First-principles data

With HSE, we obtain for NpPd2Si2 (space group No. 139) (remark: not the ground state) a net magnetic moment μ of 0.8 Bohr magnetons per atom. With r2SCAN+D3(BJ), we obtain for VSe2 (space group P63/mmc) a net magnetic moment μ of 0.3 Bohr magnetons per atom.